Ga0.375Al0.625Sb–Cd0.0625Zn0.9375Te heterointerface, strained to Al0.0625Ga0.9375Sb (110); HSE06 with spin–orbit coupling; hole barrier from the first layer into the second 0.580 eV; calculated first layer's gap 1.267 eV; calculated second layer's gap 1.910 eV
AlN/Al0.875Ga0.125N on GaN(0001); HSE06 with spin–orbit coupling (remark: this method failed a lab check: barrier for holes); hole barrier from the first layer into the second -0.008 eV